Q: What does DFT-PBEsol give for tin tantalum germanide (SnTaGe2) (space group P3m1)?
A: The density of states within about 0.4 eV of the Fermi level is 0.514 states/eV per atom.

Q: What does DFT-r2SCAN give for intermetallic Ta10MoW (space group P-1)?
A: The density of states within about 0.4 eV of the Fermi level is 1.075 states/eV per atom, the highest zone-centre vibration of the computed cell is 211.5 cm⁻¹ and the energy of mixing from Ta5Mo and Ta5W in the C2/m structure is 0.205 meV/atom.